{"compound": "L12-ordered CoPt3", "method": "DFT (PBE)", "crystal density [g/cm3]": 18.23, "energy above the convex hull of competing phases [meV atom⁻¹]": -16, "atomization energy per atom [eV/atom]": 5.47, "total DOS at the Fermi energy [per eV per atom]": 1.34}
{"compound": "MgZn2N2", "space_group": "P-3m1", "method": "DD-RSH-CAM with spin-orbit coupling", "offset of the lowest direct gap above the band gap calculated with DD-RSH-CAM [eV]": 0.00}
{"compound": "Cu2IrO3", "space_group": "C2/m", "method": "r2SCAN meta-GGA", "maximum local moment m_max [μ_B]": 0.72, "magnetization [T]": 0.16, "modulus of the electron spin polarization P(EF) [%]": 88, "magnetic energy difference ΔE = E_other − EFM (lowest-energy other order) [meV per magnetic atom]": 18}
{"compound": "hexagonal Pd2RbS2", "space_group": "P-6m2", "method": "HSEsol", "net magnetization [μB per atom]": 0.00}
{"compound": "La2PtSi2", "space_group": "C2/m", "method": "r2SCAN meta-GGA", "net magnetization [μB per atom]": 0.00}
{"compound": "ZrWZn", "space_group": "Imma", "method": "DFT (PBE)", "average volume per atom [Å³/atom]": 17.7}
{"compound": "trigonal Ce2O6U", "space_group": "P-3m1", "method": "r2SCAN meta-GGA", "maximum local moment m_max [μ_B]": 0.87, "magnetization [T]": 0.19, "modulus of the electron spin polarization P(EF) [%]": 100, "magnetic energy difference ΔE = E_other − EFM (lowest-energy other order) [meV per magnetic atom]": 5}
{"compound": "δ-O3SiSr", "lab value": "O3SiSr (C2/c): formation enthalpy -1633.9 kJ/mol (298 K)", "method": "r2SCAN meta-GGA", "heat of formation [eV/atom]": -3.25}
{"compound": "tetragonal InLiNa", "space_group": "I-4", "method": "r2SCAN meta-GGA", "crystal density [g/cm3]": 3.06, "atomization energy per atom [eV/atom]": 1.90, "total DOS at the Fermi energy [per eV per atom]": 0.025}
{"compound": "orthorhombic AuCl", "space_group": "Ibam", "lab value": "AuCl (I41/amd): formation enthalpy -34 kJ/mol (298 K)", "method": "r2SCAN+rVV10", "heat of formation [eV/atom]": -0.28}
{"compound": "ThPtSn", "space_group": "F-43m", "method": "r2SCAN meta-GGA", "calculated E_gap [eV]": 0.86}
{"compound": "Fe7Ti9O24", "space_group": "P1", "method": "r2SCAN+U+rVV10", "crystal density [g/cm3]": 4.75, "energy above the convex hull of competing phases [meV atom⁻¹]": 28}